Computed values

When Pt substituting for Au (site 3 of 4) in Pd3Au7 [C2/m] (7.14% Pt) is calculated with r2SCAN, the unit cell dimension a is 14.46 angstrom, the b-axis length is 4.091 angstrom, the unit-cell parameter c is 5.699 angstrom, the average distance from the impurity site to the 12 nearest atoms is 2.845 angstrom and the atomic volume change ΔΩ/Ω_0 is -0.652 %.

We ran r2SCAN on the MgCuP(10-10) surface [P63mc] (10.2 Å film) and found that its average nearest-neighbor distance is 2.388 angstrom, its slab thickness between the outermost nuclei is 8.893 angstrom and its separation of the closest pair of atoms is 2.196 angstrom.

When the Ag2GeS2Te(100) surface [Imm2] (4.1 Å film) is calculated with HSE06, the calculated band gap is 2.39 eV.

We ran HISS on the (110) surface of monoclinic ZrO2 [P21/c] (3.6 Å film) and found that its ionization potential (IP) is 8.12 eV.

When Y6Zn3Si2Ge [C2/m] is calculated with HSE06, the calculated band gap is 0.00 eV.

We ran optB86b-vdW on Y3Ru2In [P4/mmm] and found that its electronic density of states near the Fermi level (within about 0.2 eV) is 0.540 states/eV per atom.

We ran PET-MAD-S 1.6 (machine-learned potential) on Sn substituting for Ga (next to 1 As, 2 P and 1 Sb) in Ga3PAsSb [Pmn21] (1 in 12) and found that its ΔE_sub is 1.03 eV.

We ran LDA on the Li2BaSrBi2(11-20) surface [P-3m1] (7.4 Å film) and found that its electron affinity is 2.87 eV.

We ran r²SCAN+rVV10 on ZrNiAuAl [P-3m1] and found that its electronic density of states near the Fermi level (within about 0.2 eV) is 0.457 states/eV per atom.

When Zr3Ir [Pm-3n] is calculated with r2SCAN, the electronic density of states near the Fermi level (within about 0.4 eV) is 1.145 states/eV per atom.

We ran LDA on the cubic calcium hexafluorozirconate(110) surface [Fm-3m] (12.0 Å film) and found that its ionization potential (IP) is 9.06 eV.

We ran r2SCAN on a Zn substitutional on Au (Zn_{Au}) in Sc4Ir2Au [R-3m] (1 in 4) and found that its ΔE_sub is 0.91 eV.

We ran PBEsol on the RuNi3Cu2(11-20) surface [P3m1] (5.1 Å film) and found that its surface energy σ is 2.51 J m-2.

When the AcCuF6(11-20) surface [R-3m] (3.6 Å film) is calculated with r2SCAN, the net spin moment is 0.25 μ_B/atom.

We ran PBEsol+SOC on the YbMn2Ge2(100) surface [I4/mmm] (5.8 Å film) (remark: 4f moments left out) and found that its net spin moment is 1.00 μ_B/atom.

When Cs2CuAuCl6 [I4/mmm] is calculated with PBEsol+U, the calculated band gap is 1.17 eV.